Computed values

crystal; space group; case; method; remark; result
α-cristobalite SiO2(101) surface with 4.9 single silanol groups per nm²; -; "surface O atom (bonded to Si, and to Ru of the adsorbate; accepting an H bond from O; 0.5 Å below the adsorbate-free surface's top heavy atom) beside the adsorbed product of the step O-Ru(C5H5)* + O3 → O-Ru(C5H5O3)* (earlier: RuCp2 binds at O-H and loses Cp as CpH), surface coverage 0.61 nm⁻²"; r2SCAN ΔSCF on r2SCAN+rVV10 geometries; "its lab check passed, but had no case like this; the product may have lower forms"; "binding energy Eb of the oxygen 1s level with respect to the vacuum level of the surface without adsorbates (calibrated to one measured line) 536.16 eV; XPS chemical shift of O 1s from the substrate component -1.82 eV; initial-state contribution to the O 1s core-level shift relative to the substrate peak -0.84 eV; final-state term of ΔEB(O 1s) relative to the substrate peak -0.98 eV"
surface reaction HCOOH_ads → CHOH_ads + O_ads on Mo(110) with 4.5 × 10¹⁴ cm⁻² of preadsorbed N(CH3)2; -; 1.12 nm² surface supercell; harmonic transition-state theory on rev-vdW-DF2; "this method missed its lab check on clean surfaces' barriers; the layer rearranges into a higher form than its reference, and a lower one may exist"; "log10 of the rate constant of the forward reaction in s⁻¹ at 200 °C 9.8; log10 of the rate constant of the forward reaction in s⁻¹ at 300 °C 10.3; log10 of the rate constant of the forward reaction in s⁻¹ at 400 °C 10.7; log10 of the reverse rate constant in s⁻¹ at 300 °C, per site at unit coverages -3.1"
equilibrium [Sc(SO4)(H2O)5]⁺ + H2O ⇌ [Sc(SO4)(OH)(H2O)5] + H⁺ in aqueous solution; -; ligand, in any protonation state: sulfate; ωB97M-V/SMD//B3LYP-D4 with no outer waters and a literature proton hydration energy; "this method missed its lab check; the method's mean absolute error on like measurements is 4.1 log units"; "acid dissociation exponent at 25 °C 5.4; ΔG° of reaction at 25 °C 31.0 kJ/mol"
polar orthorhombic (Pca21) HfO2 with Lu on 6.25% of the cation sites and compensating vacancies on 1.56% of the O sites; -; clamped to the polar phase's (111) plane at 0% biaxial strain, in its own lowest orientation, one quasi-random Hf30Lu2O63 cell; r2SCAN+rVV10; not checked against measurements; ΔE relative to the polar Pca2_1 film 0.0 meV per formula unit
amorphous In-Zn mixed oxide with a molar In-to-Zn ratio of 1:2; -; "O atom (bonded to 4 In; 2.88 Å from the defect) at interstitial H (charge +1; as a hydroxyl; nearest metals Zn at 2.4 Å, Zn at 2.5 Å, Zn at 2.5 Å, In at 2.6 Å and Zn at 2.6 Å)"; HSE06 on r2SCAN geometries; "such values missed their lab check; a learned potential made the glass"; ¹⁷O quadrupolar coupling constant C_Q 1.91 MHz
MgZnO2 (Pmc2₁) containing 6.6×10²⁰ cm⁻³ W dopants on Mg sites (W occupancy of 3.12% of the Mg sites); -; ordered alloy host, neutral dopants in a periodic supercell, lattice fixed at undoped r2SCAN values, Cs site, without spin-orbit coupling; LAK on r2SCAN geometries; "not checked against measurements; another form is close in energy, and other methods may prefer it"; Fermi energy measured from the bottom of the conduction band 0.641 eV
cubic MgO; Fm-3m, #225; N atom occupying an O lattice site paired with a B atom occupying a Mg lattice site, charge 0, Cs symmetry, atom: the defect's B, with 1 N, 2 O and 3 Mg as neighbours; r²SCAN; -; "single-atom spring constant k_max along the stiffest direction with all other atoms clamped 42.6 eV/Å²; on-site force constant along the intermediate principal axis (all other atoms fixed) 27.7 eV/Å²; on-site force constant along the softest direction (all other atoms fixed) 18.3 eV/Å²"
H interstitial in amorphous Ga-Sn-O (Ga:Sn = 1:1); -; in charge state +1, bonded as H–O(Sn)3 with O–Sn distances 2.13, 2.23, 2.46 Å, next O 1.87 Å from H; r²SCAN; "a learned potential made the glass; this method's wavenumbers just missed their lab check"; "harmonic O–H bond-stretching wavenumber 3396 cm-1; length of the O–H bond 0.983 Å; Bader charge of the hydrogen atom 0.61 e"
interstitial Si near the interface of SiO2 on Si(001) (model 3); -; 5.4 Å into the Si from interface 1, bonded to 4 Si at charge +2, bonded to 4 Si at charge -1; r²SCAN; "one site in one model; the defect moves or rebonds away from this site; its depth differs with its charge; the same calculation in HSE06 missed its lab check"; "effective U for charge state +1 0.00 eV; effective U for charge state 0 0.60 eV"
wurtzite AlN with Y on 8.33% of the cation sites; -; (0001) film at -3% biaxial strain, one quasi-random Al44Y4N48 cell, lowest unconstrained path found for polarization reversal in 48 formula units; r2SCAN+rVV10; not checked against measurements; polarization switching barrier 75.8 meV per formula unit
CH3C(O)CHCCH2_ad → CH3C(O)CHCCH_ad + H_ad on the (010) facet of ScSi terminated by both Sc and Si (axis lengths c < a < b); -; -; harmonic transition-state theory on RPBE//rev-vdW-DF2; -; "log10 of the rate constant of the forward reaction in s⁻¹ at 200 °C 2.5; log10 of the rate constant of the forward reaction in s⁻¹ at 300 °C 4.3; log10 of the rate constant of the forward reaction in s⁻¹ at 400 °C 5.6; log10 of the reverse rate constant in s⁻¹ at 300 °C, per site at unit coverages 4.8; log10 of the reaction probability per incident gas molecule at 300 °C 0.0"
zircon (ZrSiO4); -; H interstitial paired with an Al atom occupying a Si lattice site, charge 0, C1 symmetry, local vibrational mode: the 2nd highest of 4, a bend or wag of H across its bond to O; r²SCAN; may lie within the host's longitudinal optical band; ¹⁶O → ¹⁸O isotope shift of the harmonic frequency for an O atom 0.98 Å from the defect H atom -2.5 cm-1
hydrogen interstitial defect in amorphous In-Sn-Zn oxide of metal composition In:Sn:Zn = 1:1:1; -; q = -1, d(H–Zn) = 1.71, 1.76 Å, d(H–Sn) = 2.34 Å, nearest H···O = 2.31 Å; r²SCAN; "a learned potential made the glass; this method's wavenumbers just missed their lab check"; "ω_max of H (harmonic) 1276 cm-1; Bader charge of the hydrogen atom -0.44 e"
Al(CH3)2Cl* → Al(CH3)2* + Cl* step on RuAl(100) with Al termination and 3.1 Cp per nm² preadsorbed; -; 1.61 nm² surface supercell; RPBE//rev-vdW-DF2; "the barrier may be far too high, as the top wasn't joined to the reactant; any barrier to entering the layer is left out; no saddle, as the path falls straight to the products"; apparent barrier along the proposed path, referenced to the gas-phase reactant 1.44 eV
CH2OH* → CHOH* + H* step on a θ-CuAl2(101) slab with mixed Al/Cu termination; -; -; rev-vdW-DF2; not checked against measurements; reaction energy with each species adsorbed separately 0.55 eV
a free-standing (101) film of 6 cation layers cut from tetragonal (P42/nmc) Hf0.5Zr0.5O2; -; indexed on a 3.6 × 3.6 × 5.2 Å cell, Hf and Zr in alternate planes, 1×2 cell, bare, doped with 1 Si for Hf per 90 Å² cell, dopants in the second cation layer at the face with the lower vacuum level before doping; LDA on r2SCAN+rVV10 geometries; the same calculation in r2SCAN+rVV10 missed its lab check; seg. energy vs. mid-slab position (negative = favourable) 0.019 eV per Si
monoclinic HfO2; P21/c; Ba on Hf's site next to Ba on Hf's site, charge -1, spin 1/2, about C1 symmetry, nucleus: Hf with 7 O at 2.07 to 2.32 Å, 3.79 Å from the atom with the most spin; PBEsol on HSE06 geometries; this charge is never the stable one; site spin magnetisation (Voronoi-cell integration) 0.014 electrons
amorphous In-Zn mixed oxide with a molar In-to-Zn ratio of 1:1; -; "In atom (with a share of the trapped electrons; neighbours O at 2.12, 2.22, 2.29 and 2.38 Å; nearest metal Zn at 2.84 Å; 1.95 Å from the defect) at an O vacancy with one H 3.6 Å away (charge -1; as H on metal; the missing O was bonded to 1 In and 3 Zn; the metals nearest to the vacant site are In at 2.0 Å, Zn at 2.1 Å, In at 2.4 Å, In at 2.6 Å and Zn at 3.1 Å)"; HSE06 ΔSCF on r2SCAN geometries; "not checked against measurements; a learned potential made the glass; it may ionize in a larger cell; metals trap two of the electrons, and in HSE06 such forms are almost never as stable as charge +1; without the cell's charged background, about 0.2 eV higher per unit of positive charge"; core-electron binding energy shift ΔCEBE of In 3d from the In mean in the defect-free film -0.74 eV
fourth transition state in the aqueous cleavage of the Ge-O bond of Ge(OH)-OGeOH (a cluster model of GeO) by acid hydrolysis with H3O⁺; -; "3 further explicit waters, etchant at 1 mol/L, associative path; at this point: Ge-O breaks"; ωB97M-V/SMD//B3LYP-D4; -; "Wiberg bond order (WBO) of the germanium–oxygen bond to the leaving group 0.14; IAO atomic charge at the Ge centre 0.93 e; IAO partial charge of the leaving oxygen atom -0.81 e"
amorphous In-Ga-Zn-O (In:Ga:Zn = 2:1:3); -; "Zn atom (bonded to 4 O; 3.97 Å from the defect) at interstitial H (charge +1; as a hydroxyl; nearest metals Zn at 2.4 Å, In at 2.7 Å, In at 2.7 Å, Zn at 2.9 Å and Zn at 3.0 Å)"; r²SCAN; "such values missed their lab check; a learned potential made the glass"; "⁶⁷Zn quadrupole coupling constant (C_Q) 15.2 MHz; EFG tensor asymmetry 0.75"
amorphous Ga-Zn oxide (Ga:Zn = 1:5); -; "O atom (bonded to 1 Ga and 2 Zn; 3.75 Å from the defect) at interstitial H (charge +1; as a hydroxyl; nearest metals Zn at 2.4 Å, Zn at 2.5 Å, Zn at 2.5 Å, Zn at 2.6 Å and Zn at 2.6 Å)"; HSE06 on r2SCAN geometries; "such values missed their lab check; a learned potential made the glass"; ¹⁷O quadrupolar coupling constant C_Q 4.55 MHz
F-43m phase of GaP with Se-for-P substitution at 6.25% of the P positions (doping level 1.5×10²¹ cm⁻³); -; neutral dopants in a periodic supercell, undoped r2SCAN lattice parameters, without SOC; HSE06 on r2SCAN geometries; not checked against measurements; "EF relative to the CB edge (undoped host, rigid bands, equal number of added electrons) 0.336 eV; rigid-band density of states at the Fermi level of the undoped host at the same electron concentration 8.9e+21 per eV per cm³"
elementary step SiCl4* → SiCl3* + Cl* on RuSi(110) (CsCl structure, Ru/Si termination) precovered with 12.3 O nm⁻²; -; 0.97 nm² surface supercell; RPBE//rev-vdW-DF2; "the surface itself rearranges; the layer rearranges into a lower form than its reference; an adsorbed state may be short-lived; the layer has a lower arrangement that the search missed; counts from the reactant's rearranged layer; the search may have missed a lower arrangement of the layer; may include a further rebuilding of the surface; only an estimate, as no saddle converged; DFT didn't follow the whole path; the reactant is unbound in this method, so this means little"; activation energy from the adsorbed reactant 2.36 eV
gas-phase ligand exchange (hfac)Ir(CO)2 + HI → IrI(CO)2 + hfacH; -; Hhfac: hexafluoroacetylacetone (enol), hfac: hexafluoroacetylacetonate; r2SCAN-D4//ωB97X-D3(BJ); "the same calculation in ωB97M-V missed its lab check on activation energies; a far lower saddle may exist"; enthalpy change at 298 K from the separated reactants to the singlet activated complex of step 1 of 2 9.0 kJ/mol